DFT results

Formula; Space group; Functional; Magnetization M [μB per atom]; observed
B2Ba2MgO6; R-3m, #166; hybrid DFT (HSE06); 0.0; -
GaMnNi2; I4/mmm, #139; DFT (r2SCAN); 1.2; GaMnNi2 (Fm-3m): saturation moment per atom = 1.05 μB